CF2 on a fluorinated bixbyite Y2O3(111) slab with 9.3 surface F per nm² (coverage 0.52 per nm², intact) was studied in r2SCAN+rVV10 (remark: one of several forms of this termination; at best metastable, as a reacted form is lower in r2SCAN+rVV10), where its shortest adsorbate–surface F–Y distance equals 2.48 angstrom, its shortest adsorbate–surface C–Y distance equals 2.44 angstrom, its shortest adsorbate–surface C–O distance equals 1.38 angstrom and its maximum change in C–F bond length upon adsorption equals 0.204 angstrom.